[r2SCAN+rVV10] PH3 on AlN(0001) terminated by a 3:1 mix of OH and H2O on the top Al atoms, intact molecule, surface coverage 1.00 nm^-2 (remark: the slab has an unscreened polarization field; the surface is metastable, as it has a lower form): adsorbate net charge from Bader analysis = 0.03 e, adsorption-induced vacuum level shift = -0.15 eV
[HSE06] bixbyite In2O3 (Ia-3), Au on In's site, charge +1, spin 1/2, on the In site with 6 O at a mean 2.18 Å, about Ci symmetry, nucleus: In with 6 O at 2.11 to 2.23 Å, 3.84 Å from the atom with the most spin, mean of 2 alike (remark: this charge is never the stable one; the isotropic part lacks core polarization): ¹¹⁵In isotropic hyperfine constant = -5.13 MHz, anisotropic ¹¹⁵In hyperfine interaction constant b (A∥ = a + 2b) = 0.56 MHz
[r2SCAN] amorphous oxide of In and Zn in the atomic ratio 5:1, O atom (bonded to 3 In; 3.00 Å from the defect) at an O vacancy holding one H (charge -1; as H on metal; the missing O was bonded to 3 In; nearest metals In at 1.8 Å, In at 2.1 Å, In at 2.4 Å, In at 3.4 Å and In at 3.6 Å) (remark: not checked against measurements; a learned potential made the glass; it may ionize in a larger cell; metals trap two of the electrons, and in HSE06 such forms are almost never as stable as charge +1; without the cell's charged background, about 0.2 eV higher per unit of positive charge; with the core hole its sign may differ): initial-state contribution to the O 1s binding energy shift from the average over O atoms in the defect-free film = 0.04 eV, initial-state O 1s core-level shift (CLS) from the same atom's binding energy in the pristine structure = 0.15 eV
[PBEsol on r2SCAN+rVV10 geometries] a free-standing (010) film of 6 cation layers cut from polar orthorhombic (Pca21) HfO2, polar axis c, with 2 × (O replaced by NH) on each face per 26 Å² cell (remark: not checked against measurements; the bare film is only metastable): reaction energy relative to the bare film per O replaced by NH, with NH3 consumed and H2O released (negative if favorable) = 0.765 eV
[PBEsol on HSE06 geometries] wurtzite GaN (P63mc), Ge on Ga's site next to interstitial N, charge +1, spin 1/2, about C1 symmetry, nucleus: Ga with 4 N at 1.91 to 1.94 Å, 2.64 Å from the atom with the most spin: ⁶⁹Ga nuclear quadrupole coupling eQV_zz/h = 27.9 MHz, local spin population from Voronoi analysis = 0.017 electrons
[r2SCAN+rVV10] amorphous InGaZnO4 with 6.9 OH per nm², band of the bend of OH bonded to Al and In (the higher in wavenumber of 2 such; one mode per cell) at the reacting site after the step O-H* + AlMe3 → O-AlMe2* + CH4, 1.2 nm² cell (remark: such values missed their lab check in r2SCAN+rVV10; one small patch, and a learned potential made the glass; the product may have lower forms): ω_harm = 815 cm^-1
[r2SCAN] additional O atom in a-W39Si23N38, in one cell, at the highest saddle of the easiest endless path, with nearby atoms Si 1.70, Si 1.76, Si 1.83, W 2.42 Å away (remark: a learned potential made the glass): lowest of three O normal-mode frequencies (imaginary), host fixed = 61 cm^-1, O vibrational frequency (host atoms fixed, middle of three modes) = 456 cm^-1, wavenumber of the highest of three localised oxygen modes in a rigid host = 716 cm^-1
[HSE06] O interstitial near the interfaces of Hf0.5Zr0.5O2 on SiO2 on Si(001), 0.7 Å into the amorphous SiO2 from interface 2, the first interface of SiO2 with Hf0.5Zr0.5O2, bonded to 1 Hf + 2 Zr at charge 0, bonded to 1 Hf + 2 Si at charge -2 (remark: one site in one model; the defect moves or rebonds away from this site; its depth differs with its charge; this method missed its lab check): effective correlation energy U_eff at charge state -1 = -3.05 eV
[r2SCAN molecular dynamics] initially bare Al(100), then modified (added Cl: 18.9 per nm²), recoil ejection of AlCl2 from the surface, kick along the outward normal to the group AlCl2 as a whole, which has 2 Al-Cl bonds to the surface and whose Al lies 1.30 Å below the highest atom, 1.27 nm² cell at 0 K, one trajectory after a recoil of 2.353 eV (remark: may be off, as the trajectory didn't conserve energy well): ΔPE at 845.45 fs = 0.56 eV, ΔPE at 977.91 fs = 0.60 eV
[r2SCAN+rVV10] fluorinated β-Ga2O3(010), with 11.6 F per nm², ligand transfer F* + SiCl2(CH3)2 → Cl* + SiFCl(CH3)2, which hands Cl to a top Ga atom (originally bonded to 3 F and 2 O), 1.37 nm² cell (remark: not checked against measurements; the ligand ends on another atom; the surface is metastable, as it has a lower form): ΔEr from the lowest-energy bound state found to the separated products = 1.11 eV
[r2SCAN] rhombohedral LaAlO3 (R-3c), (v_La + Si_Al) complex, charge -2, C1 symmetry, atom: the defect's Si, with 6 O as neighbours: Einstein frequency along the stiffest axis (all other atoms fixed) = 502 cm^-1, middle principal Einstein frequency of the atom with the rest of the lattice held fixed = 483 cm^-1, ν̃_E (softest axis, all other atoms fixed) = 452 cm^-1
[HSE06 at r2SCAN's lattice] BN (F-43m), C on N's site next to interstitial H, charge 0, Cs symmetry, local vibrational mode: the highest of 2, mainly a stretch of C-H: harmonic vibrational wavenumber = 3225 cm^-1
[PBEsol ΔSCF on r2SCAN+rVV10 geometries] clean NiSi(010) (Pnma setting, b the shortest axis), surface Ni atom (bonded to 6 Si, and to Hf of the adsorbate; 1.4 Å below the adsorbate-free surface's top heavy atom; one of 2 alike) beside intact adsorbed HfI4, coverage = 0.89/nm2 (remark: its lab check passed, but had no case like this; the thin slab distorts; the surface is metastable, as it has a lower form; partly dissociated, with a bond stretched by over 18%; at best metastable, as a reacted form is lower): ΔBE(Ni 2p3/2) vs. the substrate peak = -0.39 eV
[ωB97X-D3(BJ)] gas-phase ligand exchange between MoO2F2 and SiH(CH3)3 to form MoH(O)2F and SiF(CH3)3: reacting Mo-F bond length in reactant 1 = 1.84 Å, Mo-F Mayer BO (reacting bond, reactant 1) = 0.82, Hirshfeld atomic charge on molybdenum in reactant 1 = 1.10 e, Si–H interatomic distance for the bond undergoing reaction in the second reactant = 1.49 Å, Mayer's bond order for the reacting silicon-hydrogen bond in the second-listed reactant = 0.94, q_Hirshfeld(Si) in reactant 2 = 0.36 e
[PBEsol (partly with r2SCAN force constants) + T-matrix and Boltzmann transport] cubic InAs (F-43m), point defect Gd_In, charge state 0, 1×10²⁰ defects per cm³ (remark: the same calculation in r2SCAN missed its lab check; the host's gap nearly or wholly closes in this functional): average rate of phonon scattering by defects at 0.5 THz from bond-stiffness changes alone = 0.54 ns⁻¹, average rate of phonon scattering by defects at 1 THz from bond-stiffness changes alone = 40 ns⁻¹, average rate of phonon scattering by defects at 1.5 THz from bond-stiffness changes alone = 50 ns⁻¹, average rate of phonon scattering by defects at 2 THz from bond-stiffness changes alone = 28 ns⁻¹
[rev-vdW-DF2] bare NiAl(110), ordered monolayer of the amine C18H39N (R-NH2 → RNH2*, R = octadecyl), 4.33 molecules per nm², 1 per cell: no. of gauche bonds in tails = 0 per cell, average number of molecule–surface bonds = 1 per molecule, adsorbate–surface N–Al bond length = 2.13 Å